SiO₂ on Si₀.₅Ge₀.₅(001) pseudomorphic to Si, Si dangling bond (backed by two Si and one Ge, a centre of the Pb family) with added F near the interface, 0.9 Å from interface 1 on the Si₀.₅Ge₀.₅ side / DFT (r2SCAN) (remark: one site in one model; one charge is only metastable; a lower structure may be missing; the passivant doesn't stay bonded at the defect; the defect moves or rebonds away from this site; its rebonding leaves an atom further out short of a bond; its depth differs with its charge; the same calculation in HSE06 missed its lab check) / Fermi level position above the Si₀.₅Ge₀.₅ VBM where the stable charge state changes between 0 and -2: 1.25 eV / Fermi level position above the Si₀.₅Ge₀.₅ VBM where the stable charge state changes between -1 and -2: 0.59 eV
Ge vacancy with added H near the interface of pseudomorphic Si0.5Ge0.5 on Si(001), 3.5 Å from interface 1 on the Si₀.₅Ge₀.₅ side / hybrid DFT (HSE06) (remark: one site in one model; this method missed its lab check) / Fermi level position above the Si₀.₅Ge₀.₅ VBM where the stable charge state changes between 0 and -1: 0.32 eV / Fermi level position above the Si₀.₅Ge₀.₅ VBM where the stable charge state changes between -1 and -2: 0.67 eV